Simulation summary

- Cs2CeF6 (Fm-3m): DFT-PBE net spin moment 0.00 μB/atom
- NaCoAlH5 (P4/nmm, no. 129): DFT-PBE volume 8.2 Å^3/atom
- MnFeCo4AlSi (P4/mmm, no. 123): DFT-r2SCAN net spin moment 1.25 μB/atom
- Na2Mn3S4 (Ibam, no. 72): r2SCAN+rVV10 maximum on-site magnetic moment 3.98 μ_B, saturation magnetization 0.00 T, energy gain of the FM state over the most stable alternative spin configuration -315 meV per magnetic atom
- CaCdClF3 (R3m, no. 160): DFT-r2SCAN formation energy per atom -3.05 eV/atom
- Mn2TeO6 (P42/mnm): r2SCAN+U net spin moment 0.00 μB/atom
- Tl2Cd3Se4 (Ibam, no. 72): r2SCAN+rVV10 volume 28.3 Å^3/atom
- Cs2RaSbBr (P3m1, no. 156), non-spin-polarized: r2SCAN+rVV10 density 4.61 g/cm³, cohesive energy 2.71 eV/atom